Computed values

Q: What does DFT (r2SCAN) give for orthorhombic Nb$_{2}$Rh$_{5}$Ga in #55?
A: The reflectance (450 nm) is 62 %, the reflectance (550 nm) is 60 %, the reflectance (633 nm) is 59 % and the reflectance (650 nm) is 59 %.